First-principles data

With r²SCAN, we obtain for polar orthorhombic (Pca21) Hf0.5Zr0.5O2 with Al on 3.12% of the cation sites and H on 1.56% of the anion sites (stress-free, one quasi-random Zr16Hf15AlO63H cell, uniform polarization reversal with oxygen crossing the cation planes, through Pbcm) (remark: not checked against measurements) an energy barrier for polarization reversal of 161.4 meV per formula unit, an energy of the switched state referenced to the as-built state, dopants staying on the same sites of 16.3 meV per formula unit and a c-axis spontaneous polarization, half the polarization change on switching of 71.5 μC cm⁻².
With PBEsol, we obtain for polar orthorhombic (Pca21) ZrO2 with Se on 6.25% of the anion sites (stress-free, Zr32O60Se4 cell, uniform polarization reversal through the tetragonal structure) (remark: not checked against measurements; the tetragonal structure is no minimum here, so the path may pass by others) an energy barrier for polarization reversal of 188.5 meV per formula unit, an energy of the switched state referenced to the as-built state, dopants staying on the same sites of -0.1 meV per formula unit and a c-axis spontaneous polarization, half the polarization change on switching of 61.5 μC cm⁻².
Calculations on Hf₀.₅Zr₀.₅O₂:Zn (Pca2₁, 3.12% cation-site substitution, 1.56% of O sites vacant for charge balance) ((111) thin film, +2% epitaxial strain, one Zr₁₆Hf₁₅ZnO₆₃ SQS supercell, lowest unconstrained path found for ferroelectric switching of 32 f.u.) with PBEsol (remark: not checked against measurements) yield an energy barrier for polarization reversal of 20.3 meV per formula unit.
Calculations on wurtzite GaN with 16.7% Be and 16.7% Ti on the cation sublattice (zero stress, one Ga₃₂Be₈Ti₈N₄₈ SQS supercell, coherent switching path through the planar layered-hexagonal structure) with r2SCAN+rVV10 (remark: not checked against measurements) yield an energy barrier for polarization reversal of 311.1 meV per formula unit, an energy of the switched state referenced to the as-built state, dopants staying on the same sites of 0.4 meV per formula unit and a c-axis spontaneous polarization, half the polarization change on switching of 134.1 μC cm⁻².